First-principles data

1. YSc₂ZrSb₂ (I4mm, No. 107): r2SCAN saturation magnetisation μ_0M_s 0.12 T, spin polarisation at the Fermi level 28 %
2. TiFe2Co3 (Cmmm): r2SCAN saturation magnetisation μ_0M_s 1.70 T, spin polarisation at the Fermi level 26 %
3. Fe₂Ni (Pnma, No. 62): r2SCAN saturation magnetisation μ_0M_s 2.14 T, spin polarisation at the Fermi level -57 %
4. LaNi₄Rh (Cmmm, No. 65): r2SCAN saturation magnetisation μ_0M_s 0.29 T, spin polarisation at the Fermi level -51 %
5. Sc9GaAl2 (P4/mmm): r2SCAN saturation magnetisation μ_0M_s 0.24 T, spin polarisation at the Fermi level 61 %
6. Ag₂RuF₆ (P4₂/mnm, No. 136): r2SCAN saturation magnetisation μ_0M_s 0.17 T
7. Ce₂PCl₂ (P3̄m1, No. 164): r2SCAN+rVV10 saturation magnetisation μ_0M_s 0.19 T, spin polarisation at the Fermi level 26 %
8. Zn₃Mn₆O₁₆ (P2₁, No. 4): r2SCAN+U saturation magnetisation μ_0M_s 0.69 T
9. Ni₁₄GaSn (P4/mmm, No. 123): r2SCAN saturation magnetisation μ_0M_s 0.53 T, spin polarisation at the Fermi level -73 %
10. Y₅InGa₂ (I4/mcm, No. 140): r2SCAN saturation magnetisation μ_0M_s 0.069 T, spin polarisation at the Fermi level 23 %
11. Am2SiO4(CO3) (P-1): r2SCAN saturation magnetisation μ_0M_s 1.04 T
12. AlV₂Te₄ (Fd3̄m, No. 227): r2SCAN+rVV10 saturation magnetisation μ_0M_s 0.31 T, spin polarisation at the Fermi level 100 %
13. Hf₃Fe₈Ga (R3m, No. 160): r2SCAN saturation magnetisation μ_0M_s 1.06 T, spin polarisation at the Fermi level -13 %
14. K₂Ca₂NpO₆ (C2/m, No. 12): r2SCAN+U saturation magnetisation μ_0M_s 0.062 T
15. Eu₂O₂(CN₂) (P3̄m1, No. 164): r2SCAN saturation magnetisation μ_0M_s 1.35 T, spin polarisation at the Fermi level 100 %
16. Ca₂MgCr₂O₈·2H₂O (P1̄, No. 2): r2SCAN+U saturation magnetisation μ_0M_s 0.12 T
17. InCr4S8 (F-43m): r2SCAN saturation magnetisation μ_0M_s 0.50 T, spin polarisation at the Fermi level 100 %
18. V3Mn2 (P4/mmm): r2SCAN saturation magnetisation μ_0M_s 0.029 T, spin polarisation at the Fermi level 8 %
19. Y7Pd2Zn (P4/mbm): r2SCAN saturation magnetisation μ_0M_s 0.056 T, spin polarisation at the Fermi level 12 %
20. TaMnFeIr (F-43m): r2SCAN saturation magnetisation μ_0M_s 1.03 T, spin polarisation at the Fermi level 67 %
21. Fe3Co (P4/nmm): r2SCAN saturation magnetisation μ_0M_s 2.50 T, spin polarisation at the Fermi level -41 %; vs measured: Fe3Co (phase not stated): saturation magnetisation 2.504 T (298 K)
22. CePuAl₄ (F4̄3m, No. 216): r2SCAN saturation magnetisation μ_0M_s 0.66 T, spin polarisation at the Fermi level 29 %
23. Mn₃Cr₃O₈ (C2/m, No. 12): r2SCAN+U saturation magnetisation μ_0M_s 0.23 T
24. SrNiSb (P6₃/mmc, No. 194): r2SCAN+rVV10 saturation magnetisation μ_0M_s 0.043 T, spin polarisation at the Fermi level -57 %
25. Fe₅Ni₂Ir (I4/mmm, No. 139): r2SCAN saturation magnetisation μ_0M_s 2.07 T, spin polarisation at the Fermi level -64 %
26. Rb₃ScNp₂S₆ (C2/m, No. 12): r2SCAN+rVV10 saturation magnetisation μ_0M_s 0.29 T
27. HfMnRuAl (F4̄3m, No. 216): r2SCAN saturation magnetisation μ_0M_s 0.71 T, spin polarisation at the Fermi level -3 %
28. Fe3IrAl4 (Pmmm): r2SCAN saturation magnetisation μ_0M_s 0.20 T, spin polarisation at the Fermi level -18 %
29. Cu₂MnAlSe₄ (I4̄, No. 82): r2SCAN saturation magnetisation μ_0M_s 0.26 T, spin polarisation at the Fermi level 100 %
30. K₄CdPu₃O₁₂ (Im3̄m, No. 229): r2SCAN+U saturation magnetisation μ_0M_s 0.23 T
31. RbLiU₂Se₅ (I4/mcm, No. 140): r2SCAN+rVV10 saturation magnetisation μ_0M_s 0.20 T
32. cobalt monoarsenide (Pnma, No. 62): r2SCAN saturation magnetisation μ_0M_s 0.15 T, spin polarisation at the Fermi level 48 %